Simulation summary

Zr4V2C3N3 (P3m1)
functional: r2SCAN meta-GGA
remark: doubtful
lattice parameter a: 3.218 Å
c: 15.34 Å